With PBEsol, we obtain for Al2As3Ga2Sb in No. 5 (remark: doubtful) a one-third of the trace of the high-frequency dielectric tensor of 12.48 and a directionally averaged long-wavelength refractive index of 3.533.